Calculated properties

| Compound | Space group | Theory | Enthalpy of formation [eV per atom] | experiment |
|---|---|---|---|---|
| CaRu2As2 | I4/mmm | r2SCAN+rVV10 | -0.73 | - |
| Mn₃Li₂P₉O₂₈ | No. 2 | r2SCAN+U | -2.37 | - |
| η-carbide Fe₃W₃C | - | r2SCAN meta-GGA | 0.04 | - |
| GaY₅S₄ | No. 87 | r2SCAN meta-GGA | -2.00 | - |
| LaMgAl3 | I4mm | r2SCAN meta-GGA | -0.28 | - |
| SiTe (silicon monotelluride) | No. 160 | r2SCAN+D4 | 0.24 | - |
| Ni₆La₆P₁₇ | No. 217 | r2SCAN meta-GGA | -1.04 | - |
| ScAg₅F₈ | No. 5 | r2SCAN meta-GGA | -2.03 | - |
| SnFeCu₂Te₄ | No. 121 | r2SCAN meta-GGA | -0.14 | - |
| Nb₂Mn₂Zn₂O₉ | No. 165 | r2SCAN meta-GGA | -2.33 | - |
| Fe₁₅Cr₂Sm₂ | No. 166 | r2SCAN meta-GGA | 0.11 | - |
| MgCa₂O₃ | No. 164 | r2SCAN0 | -3.06 | - |
| Au₂S₃ (gold(III) sulfide) | No. 43 | r2SCAN+rVV10 | 0.16 | - |
| Bi2Se3 | C2/m | r2SCAN+rVV10 | -0.37 | Bi2Se3 (R-3m): formation enthalpy = -139.95 kJ/mol |
| VScSi | No. 129 | r2SCAN meta-GGA | -0.69 | - |
| Sr₃Ga₃Ge₂TaO₁₄ | No. 150 | HSE06 hybrid DFT | -2.46 | - |
| KLiTiF6 | P21/c | r2SCAN meta-GGA | -3.52 | - |
| Sn3WO6 | P1 | r2SCAN meta-GGA | -1.67 | - |
| La3Ga11 | Immm | r2SCAN+rVV10 | -0.58 | - |
| CuY₅Te₄ | No. 12 | r2SCAN+rVV10 | -1.32 | - |
| TiTe5 | Cmcm | optB86b-vdW | -0.35 | - |
| RbGe₃As₃ | No. 62 | r2SCAN+rVV10 | -0.26 | - |
| ordered Hf₀.₂₅Zr₀.₇₅ | No. 194 | DFT (PBEsol) | 0.00 | - |
| ordered ZnTe₀.₅Se₀.₅ | No. 122 | r2SCAN meta-GGA | -0.69 | - |
| NbCrGe | P-62m | DFT (PBEsol) | -0.33 | - |
| Zn2BeO3 | Imm2 | r2SCAN+rVV10 | -2.06 | - |
| Rb₃Ta(O₂)₄ (rubidium tetraperoxotantalate) | No. 121 | r2SCAN meta-GGA | -1.56 | - |
| SnMnLi₂O₄ | No. 7 | r2SCAN meta-GGA | -1.93 | - |
| Hf₄YN₅ | No. 87 | r2SCAN meta-GGA | -1.89 | - |
| Fe₂B₂O₅ (iron pyroborate) | No. 2 | r2SCAN+U | -2.16 | - |
| Ga₃CuAs₂Te₂ | No. 115 | HSE06 hybrid DFT | -0.42 | - |
| Ba5Mg4Ag4 | I4/m | r2SCAN meta-GGA | -0.17 | - |